DFT results

Compound; Space group; Functional; Remark; Formation energy [eV atom⁻¹]
CsRbCd2SbAs; Imm2; PBEsol; -; -0.40
MgHg2Zn2Se5; I-4m2; r²SCAN; -; -0.71
V2FePt5; Cmmm; PBEsol; doubtful; -0.46
Mo3TeSSe4; Cm; r2SCAN+D3(BJ); -; -0.72
TaRhCuNi3; R3m; PBEsol; -; -0.26
Ir2PdSi2; P4/mbm; SevenNet-0 (machine-learned potential); -; -0.61
BeZnTe2; Pmc21; PBEsol; -; -0.36
Sc6Zn4CdSi; Cmmm; N12; doubtful: it includes the strain energy of another functional's geometry; -0.39
Zr4Pt2Pd2AlGa3; Imm2; PET-OMAD-S (machine-learned potential); -; -0.87
TaMo2ReSe8; Pmm2; r2SCAN+D3(BJ); -; -0.66
Ge2Si2C; Imm2; OFR2; doubtful: it includes the strain energy of another functional's geometry; 0.36
Ru4Pd4SbAs3; P-43m; r²SCAN; -; -0.18
NbVMo2Pt8; Fmmm; LDA; doubtful: it includes the strain energy of another functional's geometry; -0.52
HfSb; P213; LDA; -; -0.64
Mo3WCr9; R3m; r²SCAN; -; 0.31
In2Al3Ga3P6Sb2; Cm; r²SCAN; -; -0.39